{"formula": "MgZnO2", "case": "(001)-oriented film, roughly 11 angstroms thick", "xc": "PBE", "ionization potential [eV]": 4.46}
{"formula": "BiSb5Te9", "sg": "No. 8", "case": "ultrathin sheet, 1 layer thick", "xc": "PBE+D3(BJ)", "ionization potential [eV]": 4.97}
{"formula": "Ga2Al2P3Cl3", "sg": "C2", "case": "(100) surface, 15.4 Å film", "xc": "PBEsol", "ionization potential [eV]": 5.58}
{"formula": "zinc-blende cadmium selenide", "case": "(110) surface, slab thickness = 17.2 Å", "xc": "PBEsol", "ionization potential [eV]": 5.66, "observed": "CdSe (phase not stated): ionisation energy = 6.62 eV (single crystal, (110) face, 1x1 surface)"}
{"formula": "GaAlN2", "sg": "Pmn21", "case": "(100) surface, 9.5 Å film", "xc": "HSE06@PBE", "ionization potential [eV]": 6.76}
{"formula": "Zn3O2S", "sg": "No. 44", "case": "(100) surface, slab thickness = 3.5 Å", "xc": "PBE+D3(BJ)", "ionization potential [eV]": 6.23}
{"formula": "O2-lithium cobalt oxide", "case": "(11-20) surface, slab thickness = 7.0 Å", "xc": "PBE+U", "ionization potential [eV]": 4.70}
{"formula": "CoNbO4", "sg": "No. 12", "case": "(100) surface, slab thickness = 5.8 Å", "xc": "PBEsol", "ionization potential [eV]": 7.01}
{"formula": "InBP2", "sg": "No. 160", "case": "(11-20) surface, slab thickness = 3.7 Å", "xc": "RPBE", "ionization potential [eV]": 5.18}
{"formula": "Hg2SeTe", "sg": "No. 160", "case": "(11-20) surface, slab thickness = 9.1 Å", "xc": "r²SCAN+rVV10", "ionization potential [eV]": 5.32}
{"formula": "wurtzite-derived zinc silicon nitride", "case": "(100) surface, slab thickness = 10.5 Å", "xc": "PBE", "ionization potential [eV]": 5.45}
{"formula": "SnGe", "sg": "No. 166", "case": "(0001) surface, film thickness: 21.5 Å, termination: H", "xc": "PBE", "ionization potential [eV]": 4.63}
{"formula": "cubic indium nitride", "case": "(110) surface, slab thickness = 7.1 Å", "xc": "WC", "ionization potential [eV]": 5.32}
{"formula": "CuPt-ordered Ga2PAs", "sg": "No. 160", "case": "(11-20) surface, slab thickness = 8.0 Å", "xc": "HSE06@PBE", "ionization potential [eV]": 5.52}
{"formula": "clausthalite (lead selenide)", "case": "(001) surface, slab thickness = 12.2 Å", "xc": "SCAN", "ionization potential [eV]": 4.55}
{"formula": "Ge2TeSe", "sg": "No. 160", "case": "(11-20) surface, slab thickness = 10.1 Å", "xc": "PBEsol", "ionization potential [eV]": 4.81}